Task: estimate the r2SCAN+rVV10 result for the reaction Ru(tmm)(CO)3 → Ru(tmm)(CO)2* + CO* (Ru(tmm)(CO)3 = tricarbonyl(trimethylenemethane)ruthenium) at a full inhibitor layer of phenol (bound by phenol → C6H5O* + ½ H2; 2.5 per nm²) on clean (0001) facet of Ru (1.57 nm² surface unit cell) (remark: not checked against measurements; the inhibitors move aside, over an unknown barrier).
Answer: energy of the adsorbed products relative to the separated reactants -0.39 eV